amorphous In-Ga oxide (In:Ga = 1:5), O atom (bonded to 1 In and 2 Ga; 2.34 Å from the defect) at interstitial H (charge +1; as a hydroxyl; nearest metals Ga at 2.4 Å, Ga at 2.5 Å, Ga at 2.6 Å, Ga at 3.0 Å and Ga at 3.4 Å)
functional: r2SCAN meta-GGA
remark: not checked against measurements; a learned potential made the glass; without the cell's charged background, about 0.2 eV higher per unit of positive charge; with the core hole its sign may differ
O 1s BE shift (initial state only) vs. mean O BE of the defect-free film: 0.08 eV
O 1s binding energy shift in the initial-state approximation, relative to the same atom without the defect: 0.05 eV

a-In-Ga-O (cation ratio In:Ga = 1:2), 48 Ga atoms, quenched sample no. 6, free of defects
functional: r2SCAN meta-GGA
remark: such values missed their lab check; a learned potential made the glass
average magnitude of the ⁷¹Ga quadrupole coupling constant C_Q over all Ga atoms: 18.8 MHz
mean gallium-71 quadrupolar coupling magnitude C_Q for the 33 atoms with 4 oxygen nearest neighbours: 19.2 MHz
mean gallium-71 quadrupolar coupling magnitude C_Q for the 14 atoms with 5 oxygen nearest neighbours: 17.1 MHz

m-hafnium oxide, pair made of a C-for-O substitution and a Ca-for-Hf substitution (C_{O}–Ca_{Hf}), most stable geometry for each charge state
functional: r2SCAN meta-GGA
remark: the pair may not be bound; the supercell may bias an open shell's anisotropy; not checked against measurements
biaxial strain coefficient of the formation energy ((001) plane, tensile strain positive) in charge state -3, Fermi energy at the valence-band maximum: -347 meV/%
∂E_form/∂ε for [100] uniaxial loading with free lateral relaxation, tensile strain positive, charge -3, Fermi energy at the VBM: -200 meV/%

zinc-blende InP (F-43m), Ga on P's site, charge +3, spin 1/2, about Cs symmetry, nucleus: P with 4 In at 2.51 to 2.58 Å, 4.52 Å from the atom with the most spin, mean of 2 alike
functional: PBEsol on HSE06 geometries
remark: this charge is never the stable one; the isotropic part lacks core polarization; in a test radical the isotropic part was over 25% off the all-electron value
A_iso(³¹P): 34.9 MHz
³¹P anisotropic hyperfine coupling constant b (A∥ = a + 2b): 16.5 MHz

monoclinic zirconia, pair made of a Ge-for-Zr substitution and a Si-for-Zr substitution (Ge_{Zr}–Si_{Zr}), charge -2, atom: Si with 4 O at 1.62 to 1.69 Å, part of the defect
functional: PBEsol ΔSCF on r²SCAN geometries
remark: such values missed their lab check; the frozen core may make Si's shifts 10 to 20% too large
Si 2p BE shift referenced to the silicon-on-zirconium defect with charge 0: -0.72 eV

6-layer WS2 with stacking order AbA-CaC-AbA-BcB-AbA-BcB, stacking order: bottom → top, anions: uppercase
functional: HSE06 on r²SCAN+rVV10 geometries
remark: not checked against measurements
proportion of the conduction-band-edge state localised in layer 5 from the bottom: 0.00 %
proportion of the conduction-band-edge state localised in layer 6 from the bottom: 0.00 %

single Hf adatom at a close-packed step of fcc Co(100)
functional: transition-state theory on r²SCAN+rVV10 with RPBE's prefactor
remark: this method missed its lab check on barriers; the adatom is metastable, as it's lower once it enters or rearranges the surface
hop frequency per pathway on the terrace at 25 °C: 1.6e+06 s⁻¹
hop frequency per pathway on the terrace at 100 °C: 2.5e+07 s⁻¹
hop frequency per pathway on the terrace at 250 °C: 5.7e+08 s⁻¹
hop frequency per pathway on the terrace at 400 °C: 3.2e+09 s⁻¹

Mn at the [1-100](11-24) STGB in hcp Ru (tilt axis [1-100], boundary plane (11-24)), areal solute density 1/0.65 nm⁻²
functional: r2SCAN meta-GGA
remark: only its sign was checked against measurements; the host has moments that may be an artifact
solute-induced change in the work of separation per solute atom in the Rice-Wang model, lowest-energy site on either fracture surface (negative = embrittling): -0.83 eV
work of separation with solute minus that without, per area (solute at the most stable site of either fracture surface): -0.21 J m-2

non-crystalline SiO2 with 1 mol of OH per 6 mol of Si (simulation cell Si36O75H6), one NH3 molecule, at one supercell's bottleneck, with a closest H–O contact of 2.18 Å and its centre 2.04 Å from the nearest atom of the empty host
functional: r²SCAN on r²SCAN+rVV10 geometries
remark: not checked against measurements; the glass is a bond-switching model; one of the path's saddles is unconfirmed, so the barrier may be too low; a lower path may be missing
permeation energy barrier ΔE_perm (top of the easiest pathway through the glass, with the free gas as zero): 0.10 eV
diffusion activation energy ED (maximum along the most favourable pathway through the glass, measured from the most stable site): 0.74 eV

one additional O atom incorporated in an amorphous Ti42Si8N50 matrix, one cell, highest-energy saddle of the lowest-barrier percolating path, nearby atoms: Si 1.72 Å, Ti 2.15 Å, Ti 2.19 Å, Ti 2.71 Å, ZPE omitted
functional: r2SCAN meta-GGA
remark: not checked against measurements; the glass itself settled at a site, which makes this unsure; a saddle's energy may be too low, if the glass itself settled; a most stable site has a host atom moved to another place, and a lower one may have been missed; for H in metallic glasses such barriers are mostly above the measured ones; a learned potential made the glass
activation energy of the diffusion coefficient: 3.88 eV

alpha-cristobalite SiO2 (101) surface, single silanol coverage 4.9 /nm², reaction O-H* + Cr(acac)3 → O-Cr(acac)2* + Hacac (first ligand exchange), A = 1.63 nm² per surface cell
functional: RPBE//r²SCAN+rVV10
remark: r2SCAN+rVV10 missed its lab check on barriers; the saddle may be that of another motion
forward barrier, highest climb from a minimum to a saddle point: 1.43 eV
E_rev‡, largest minimum-to-saddle rise: 0.78 eV

HN(CH3)2(ads) on NiAl(100) with Al termination
functional: r²SCAN+rVV10//rev-vdW-DF2
remark: the same calculation in rev-vdW-DF2 missed its lab check on binding energies
Gibbs free energy change on adsorption (harmonic) at 200 °C and 10 Pa: -0.21 eV
Gibbs free energy change on adsorption (harmonic) at 300 °C and 10 Pa: 0.05 eV
Gibbs free energy change on adsorption (harmonic) at 400 °C and 10 Pa: 0.30 eV